Calculated properties

| Crystal | System | Theory | Remark | Result |
|---|---|---|---|---|
| a-HfO2 (F coverage: 6.7 nm⁻²) | reaction F* + BuSH → SBu* + HF (BuSH = butanethiol), 1.19 nm² cell, gas at 10 Pa | transition-state theory on ωB97M-V//r2SCAN+rVV10 | r2SCAN+rVV10 missed its lab check on sticking probabilities; one patch of a glass that a learned potential made; other bonds change too; the slab has a lower form | lg(k_rev/s⁻¹), T = 250 °C 7.3 |
| pristine Ru(0001) | reaction C2H3O2* + H2 → AcOH + H* at a full inhibitor layer of acetic acid (bound by AcOH → C2H3O2* + ½ H2; 7.6 per nm²), 1.57 nm² cell, gas at 10 Pa | transition-state theory on optB88-vdW//r2SCAN+rVV10 | r2SCAN+rVV10 missed its lab check on layers' densities and losses | lg(k_rev/s⁻¹), T = 250 °C 8.2; Arrhenius desorption energy E_des of the gaseous product, T = 250 °C 0.73 eV; log10(k_des/s⁻¹) of the gaseous product at 250 °C 12.2; log10 of the probability of reaction per gas-surface collision at 250 °C -18.1 |
| amorphous Si3N4 with 4.3 NH2 and 4.3 NH per 100 Å² of surface | reaction NH2* + FC6H4NH2 → C6H5FN* + NH3, 1.16 nm² cell, gas at 10 Pa | transition-state theory on rev-vdW-DF2//r2SCAN+rVV10 | this method missed its lab check on sticking probabilities; its edge-sharing tetrahedra may be unusually reactive; one patch of a glass that a learned potential made; the slab has a lower form; with estimated vibrations | lg(k_rev/s⁻¹), T = 250 °C -2.8; log10 of the probability of reaction per gas-surface collision at 250 °C -14.6 |
| pristine W(110) | reaction WCl5 → WCl4* + Cl* at a full inhibitor layer of bis(dimethylamino)dimethylsilane (bound by SiMe2(NMe2)2 → SiC4H12N* + C2H6N*; 1.3 per nm²), less one molecule per cell,, 1.48 nm² cell, gas at 10 Pa | transition-state theory on optB88-vdW//r2SCAN+rVV10 | not checked against measurements; from a constrained structure, not a true saddle; other bonds change too; with estimated vibrations | lg(k_rev/s⁻¹), T = 400 °C 5.4 |
| clean TiN(100) | reaction MoF6 → MoF5* + F* at a full inhibitor layer of pyridine (bound by pyridine → C5H4N* + ½ H2; 4.5 per nm²), 1.78 nm² cell, gas at 10 Pa | transition-state theory on r2SCAN+rVV10 | not checked against measurements; each molecule is taken to wait as the bound ion; from a constrained structure, not a true saddle; the top may be a constrained point on the way into the layer; with estimated vibrations | lg(k_rev/s⁻¹), T = 400 °C 4.3 |
| wurtzite-type CoO(0001) surface with a bridging OH coverage of 5.7 nm⁻² (model of the native oxide of Co) | reaction C5H7O2* + H2O → Hacac + OH* at a full inhibitor layer of acetylacetone (enol) (bound by Hacac + OH* → C5H7O2* + H2O; 2.8 per nm²), 1.40 nm² cell, gas at 10 Pa | transition-state theory on rev-vdW-DF2//r2SCAN+rVV10 | r2SCAN+rVV10 missed its lab check on layers' densities and losses; a higher saddle may lie on the way; a lower path may exist; the saddle may be that of another motion; this method nearly closes the oxide's gap | lg(k_rev/s⁻¹), T = 250 °C 12.8; log10 of the probability of reaction per gas-surface collision at 250 °C -9.2 |
| a-Ta2O5 (4.7 OH/nm²) | reaction MoCl5 → MoCl4* + Cl* at a full inhibitor layer of (dimethylamino)trimethylsilane (bound by SiMe3(NMe2) + H* → SiC3H9* + C2H7N; 3.9 per nm²), less one molecule per cell,, 1.27 nm² cell, gas at 10 Pa | transition-state theory on r2SCAN+rVV10 | not checked against measurements; a higher saddle may lie on the way; a product has no bond to the surface, and might desorb; an unconfirmed saddle; one patch of a glass that a learned potential made; the slab has a lower form; with estimated vibrations | lg(k_rev/s⁻¹), T = 400 °C 3.5 |
| Cu2O(100) with 5.6 bridging OH/nm² (model of native copper oxide) | reaction [C2H5O]* + Hf(NMe2)4 → NMe2* + [C2H5O]Hf(NMe2)3 (Hf(NMe2)4 = tetrakis(dimethylamido)hafnium) at a full inhibitor layer of ethanol (bound by EtOH + OH* → C2H5O* + H2O; 5.6 per nm²), 1.43 nm² cell, gas at 10 Pa | transition-state theory on HSE06-D3(BJ)//r2SCAN+rVV10 | not checked against measurements; a higher saddle may lie on the way; from a constrained structure, not a true saddle; in the adsorbed product the ligand only bridges to the surface; with estimated vibrations | lg(k_rev/s⁻¹), T = 250 °C 8.7 |
| pristine Mo(110) | reaction Ru(EtCp)2 → C14H17Ru* + H* (by C-H scission; Ru(EtCp)2 = bis(ethylcyclopentadienyl)ruthenium) at a full inhibitor layer of aniline (bound by aniline → C6H6N* + ½ H2; 2.6 per nm²), 1.54 nm² cell, gas at 10 Pa | transition-state theory on r2SCAN+rVV10 | not checked against measurements; a product has no bond to the surface, and might desorb; an unconfirmed saddle; other bonds change too; with estimated vibrations | lg(k_rev/s⁻¹), T = 250 °C -1.9 |
| pristine Cu(111) | reaction Hf(NEtMe)4 → C12H31HfN4* + H* (by C-H scission; Hf(NEtMe)4 = tetrakis(ethylmethylamido)hafnium) at a full inhibitor layer of 3-hexyne (bound by hexyne → C6H9* + ½ H2; 2.7 per nm²), 1.48 nm² cell, gas at 10 Pa | transition-state theory on rev-vdW-DF2//r2SCAN+rVV10 | not checked against measurements; a product has no bond to the surface, and might desorb; an unconfirmed saddle; the inhibitors move aside, over an unknown barrier; with estimated vibrations | lg(k_rev/s⁻¹), T = 250 °C 11.1 |
| a-Al2O3 (7.2 OH/nm²) | reaction [C2H5O]* + MoOCl4 → Cl* + [C2H5O]MoOCl3 at a full inhibitor layer of ethanol (bound by EtOH + OH* → C2H5O* + H2O; 5.4 per nm²), less one molecule per cell,, 1.11 nm² cell, gas at 10 Pa | transition-state theory on HSE06-D3(BJ)//r2SCAN+rVV10 | not checked against measurements; an unconfirmed saddle; in the adsorbed product the ligand only bridges to the surface; one patch of a glass that a learned potential made; the slab has a lower form; with estimated vibrations | lg(k_rev/s⁻¹), T = 400 °C 10.6 |